DFT results

According to r2SCAN, a Zn atom (bonded to 4 O; 3.79 Å from the defect) at an O vacancy (charge +2; the missing O was bonded to 4 Zn; nearest metals Zn at 2.1 Å, Zn at 2.4 Å, Zn at 2.6 Å, Zn at 3.0 Å and Ga at 3.2 Å) in a-GaZnO (Ga:Zn = 1:5) (remark: such values missed their lab check; a learned potential made the glass; includes a lasting rearrangement of the glass) has a ⁶⁷Zn quadrupolar coupling constant C_Q of -34.0 MHz and an asymmetry parameter η of the electric field gradient tensor of 0.65.
According to PBEsol at r2SCAN's lattice, the oxygen-zirconium pair (O_i–Zr_Hf) in o-HfO2 [Pca21, no. 29] (charge 0, at a 3-fold site of O, C1 symmetry) has an O-O bond distance at the defect site of 1.448 Å.
At the r2SCAN+rVV10//rev-vdW-DF2 level, C2H5(ads) → CH3CH(ads) + H(ads) on Al-terminated NiAl(100) (remark: not checked against measurements) shows a reaction energy with each species adsorbed separately of -0.12 eV.
According to r2SCAN ΔSCF on r2SCAN+rVV10 geometries, an O atom (bonded to C; O-C 1.13 Å) of intact adsorbed Mo(CO)6 on clean β-Si3N4(0001) surface (coverage 0.67 per nm²) (remark: not checked against measurements; the surface is metastable, as it has a lower form; at best metastable, as a reacted form is lower; less sure, as electrons probably drifted into a level that the hole pulls down) has a core-level O 1s binding-energy shift relative to O bonded to C in gaseous hexacarbonylmolybdenum of 0.02 eV and a final-state (screening) part of the O 1s shift (relative to O bonded to C in gaseous hexacarbonylmolybdenum) of -0.88 eV.
At the r2SCAN+rVV10 level, (0001)-oriented wurtzite Al0.86B0.14N between shorted (111)-oriented molybdenum electrodes (8 cation planes thick, ordered alloy with zigzag chains of the rarer cation, bcc Mo strained to fit the film, abrupt single-domain model, planes counted from the interface that the polarization points away from) (remark: not checked against measurements) shows a cation ⟨q_Bader⟩ in cation layer 7 of 2.36 e and a cation ⟨q_Bader⟩ in cation layer 8 of 2.03 e.
According to HSE06-D3(BJ)//r2SCAN+rVV10, the reaction Sb(CH3)3(g) → Sb(CH3)2* + CH3* (dissociative adsorption) at two atoms of one trimer (bare As and bare As) on clean GaAs(111)B-2×2 (1.66 nm² cell) (remark: r2SCAN+rVV10 missed its lab check on barriers; a lower path may exist) has an E_a from the adsorbed state of 2.68 eV, an apparent barrier referenced to separated reactants of 1.85 eV and an overall kinetic barrier (largest cumulative energy climb between any state and a later one) of 2.68 eV.
According to TASK on r2SCAN geometries, Si3Ge (P-4m2) with a substitutional Te concentration of 3.8×10²⁰/cm³ (3.12% of Ge lattice sites) (ordered alloy, periodic array of neutral dopants, at the undoped r2SCAN lattice, no spin-orbit coupling) (remark: not checked against measurements; the mass is rough, as the band is strongly mixed) has a zone-folding-corrected Fermi velocity ratio v_F(doped)/v_F(undoped band) of 0.97.
According to rev-vdW-DF2, the band of the antisymmetric C-H stretch of CH3 bonded to two Al (the higher in wavenumber of 2 such; one mode per cell) at the reacting site after the step O-SiMe3* + Al2Me6 → O-Al2Me5* + SiMe4 (earlier: SiMe3(NMe2) binds at O-H and loses NMe2 as HNMe2) on α-cristobalite SiO2(101) slab bearing 4.9 single silanols (≡Si-OH) per square nanometer of surface (1.6 nm² cell) (remark: such values missed their lab check in r2SCAN+rVV10; the product may have lower forms) has a band position (harmonic approximation) of 3052 cm⁻¹.